Formula; Space group; System; Method; Remark; Lattice thermal conductivity suppression (1 − κL/κL,0) at 300 K [%]; Additional thermal resistivity at 300 K [m K/kW]
3C-carborundum; -; substitutional H on the C site, charge +1, H relaxed off the site, like an interstitial beside a vacancy, no free-carrier scattering, 1e20 defects/cm³; HSE06 (partly with r2SCAN force constants) + T-matrix and Boltzmann transport; "the same calculation in r2SCAN missed its lab check on dopants that give free carriers; the defect's scattering is probably a little low; may not be converged in the phonon mesh; from a small supercell, whose images affect the defect strongly"; 66; 3.6
cubic diamond (carbon); -; interstitial B atom, charge +1, no free-carrier scattering, 1e20 defects/cm³; HSE06 (partly with r2SCAN force constants) + T-matrix and Boltzmann transport; "the same calculation in r2SCAN missed its lab check on dopants that give free carriers; from a small supercell, whose images affect the defect strongly"; 77; 1.3
ZnInGaO4; R3m; Na on In's site, ordered model, charge -2, no free-carrier scattering, 1e20 defects/cm³, averaged over directions; HSE06 (partly with r2SCAN force constants) + T-matrix and Boltzmann transport; "the same calculation in r2SCAN missed its lab check on dopants that give free carriers; the defect's scattering is probably a little low; the change in the bonds probably reaches beyond the atoms calculated; the real, disordered material conducts heat much less well; probably a little high, from the phonon mesh"; 15; 7.0
w-aluminium nitride; -; substitutional Bi on the Al site, neutral, 1e20 defects/cm³, averaged over directions; r2SCAN + T-matrix and Boltzmann transport; this method missed its lab check; 72; 7.5